At the DFT-PBEsol level, the neutral Zr vacancy (V_Zr) (next to 4 C and 2 N) in Zr3Nb5C4N4 (P1) (32-atom cell, from the pure elements) shows a defect formation enthalpy ΔHf of 5.51 eV.

According to DFT-HSE06, the (11-20) Ba2Pt6AlP surface (R-3m) (6.5 Å film) has an electronic density of states near the Fermi level (within about 0.2 eV) of 0.516 states/eV per atom.

According to DFT-r2SCAN, In substituting for Ti in Ti4O5 (I4/m) (1 in 16) has an electronic density of states near the Fermi level (within about 0.4 eV) of 0.406 states/eV per atom.

According to MACE-MPA-0 (machine-learned potential), Co2NiIr2Al5 (Cm) has an average volume per atom of 12.7 Å³ per atom.

According to DFT-PBEsol, a thin film exposing the (100) face of MgRh2Zn2 (about 14 Å thick (on the ordered crystal's own axes), with Al for the outermost Zn) has a theoretical VBM–CBM gap of 0.00 eV.

At the DFT-r2SCAN level, the neutral Se vacancy (Vac_Se) (next to 2 Hf and 1 Ti) in a sheet of HfTiVSe6 (27-atom cell, from the pure elements) shows a defect formation enthalpy ΔHf of 1.55 eV.

According to DFT-PBEsol, Sc replacing La (Sc_La) in SrLa2O4 (Fd-3m) (1 in 8) has an energy of substitution of -0.23 eV.

At the MS0 level, Bi replacing Ti (Bi_Ti) in Ti3AuH3 (Pm-3n) (1 in 12) shows an electronic density of states near the Fermi level (within about 0.4 eV) of 0.507 states/eV per atom.

At the DFT-PBEsol level, Pd substituting for Ni (site 2 of 3) in Pt5Ni7 (C2/m) (1 in 21) shows an energy of substitution of 0.07 eV.

At the DFT-HSE06 level, the (0 1 0) CdHgZn2Te4 surface (Cm) (11.1 Å film) shows a theoretical minimum vertical band gap of 2.017 eV.

According to PET-OMAD-S (machine-learned potential), the (11-20) HfMoN2 surface (P-6m2) (7.3 Å film) has a surface energy per unit area of 2.31 J m⁻².

At the DFT-r2SCAN level, Sb replacing S (Sb_S) (site 1 of 3) in hexagonal gallium sesquisulfide (1 in 18) shows an energy of substitution of 2.40 eV.

According to DFT-r2SCAN, the (1 0 0) CdHg4STe4 surface (Imm2) (6.8 Å film) has an average nearest-neighbour interatomic distance of 2.694 angstrom, a slab thickness d between the centres of the outermost atoms of 5.087 angstrom and a separation of the closest pair of atoms of 2.505 angstrom.

At the DFT-HSE06 level, ZrAgInSn (Pmmm) shows an electronic density of states near the Fermi level (within about 0.4 eV) of 0.323 states/eV per atom and a mixing energy relative to ZrAgIn2 and ZrAgSn2 in the P4/mmm structure of -24.56 meV/atom.

At the DFT-PBEsol level, Zn replacing Mn (Zn_Mn) in MnAu2 (Pnma) (1 in 8) shows a length of lattice vector a of 5.676 angstrom, a unit-cell parameter b of 3.985 angstrom, a c of 8.507 angstrom, an average distance from the dopant site to its 12 nearest neighbors of 2.826 angstrom and a volume change per atom of 0.075 %.

According to DFT-HSE06, Li4BaBi2 (R-3m) has a theoretical minimum vertical band gap of 1.188 eV.